Computed values

According to harmonic transition-state theory on optB88-vdW//rev-vdW-DF2, splitting of chemisorbed CH3CCHCCH2 into adsorbed CH2CCHCCH2 and a hydrogen adatom on Al-terminated θ-CuAl2(001) (remark: the same calculation in rev-vdW-DF2 missed its lab check on barriers) has a log10 of the forward rate constant in s⁻¹ at 200 °C of 2.9, a log10 of the forward rate constant in s⁻¹ at 300 °C of 4.6, a log10 of the forward rate constant in s⁻¹ at 400 °C of 5.7 and a log10 k_b (s⁻¹ per site, unit coverages) at 300 °C of 8.6.
According to optB88-vdW//rev-vdW-DF2, Mo(CH2CHCH2)Cp(CO)2 adsorbed on Mo(321) (remark: the same calculation in rev-vdW-DF2 missed its lab check; some starts fell apart, so it may be short-lived) has an adsorption energy E_ads (negative = bound) of -5.18 eV and a formation energy (reference phases: Mo(s), CH4(g), H2O(g), H2(g)) of 7.04 eV.
According to r²SCAN, P on Si's site in beta-Si3N4 in P63/m (charge +1) (remark: such values missed their lab check; the frozen core may make Si's shifts 10 to 20% too large) has a Si 2p ΔBE (initial state, defective minus perfect crystal, 2-atom average at 2.9 Å from the defect center) of 0.72 eV, a Si 2p ΔBE (initial state, defective minus perfect crystal, 4-atom average at 3.0 Å from the defect center) of 0.70 eV and a Si 2p ΔBE (initial state, defective minus perfect crystal, 2-atom average at 3.1 Å from the defect center) of 0.70 eV.
At the RPBE//rev-vdW-DF2 level, the decomposition of adsorbed Cu(acac)2 to adsorbed Cu(CH3C(O)CHC(CH2)O)(acac) and adsorbed atomic hydrogen on Cu(111) (acac: acetylacetonate) (remark: this method puts whole depositions too far uphill) shows a reaction energy with each species adsorbed separately of 0.60 eV.